{"formula": "Al3BP4", "sg": "P-43m", "xc": "vdW-DF-C09", "AlP–BP mixing energy (F4̄3m endmembers as reference) [meV atom⁻¹]": 154.5}